Computed values

Crystal & Symmetry & Method & Result \\
\hline
SrPtGa3 & I4mm & r²SCAN & shear modulus 33.2 GPa; Young's modulus 87.2 GPa; Poisson ratio 0.31; density 7.99 g/cm³; hydrostatic bulk modulus 76.3 GPa; universal anisotropy index 0.27 \\
EuAl4S7 & Pmn21 & r²SCAN & field gradient Vzz (Eu) -6.67 ×10²¹ V/m²; field gradient's asymmetry (Eu) 0.03; quadrupole coupling size (Eu) 146 MHz; highest NQR line (Eu) 43.7 MHz \\
ThAu2Al2 & P4/nmm & r²SCAN & absorption of a small sphere in water (400 to 700 nm) 18 μm²/μm³; absorption of a small sphere in water (700 to 1350 nm) 6.3 μm²/μm³ \\
RbCuGaF6 & C2 & r²SCAN & magnetic moment 0.11 μB per atom \\
YCoGe & Pnma & r²SCAN & elastic constant (C44) 87.3 GPa; elastic constant (C55) 68.7 GPa; elastic constant (C66) 69.7 GPa \\
BaPbNiF6 & P3 & HSE06 & sizes of the largest moments within atomic spheres (Ni) 1.75 μB \\
Sr2Pt4Ge3Sb & P-4m2 & r²SCAN & quadrupole coupling size (Sb) 218 MHz; highest NQR line (Sb) 65.3 MHz \\
KHg5Cl11 & C2/m & r2SCAN+rVV10 shifted to the HSE06 gap & onset of direct absorption at 1 per μm 4.30 eV; calculated onset above band gap 0.42 eV; onset of direct absorption at 10 per μm 4.97 eV; direct absorption at 589 nm 0.00 per μm; efficiency of an ideal solar cell 0.5 μm thick by direct absorption 0.0 % \\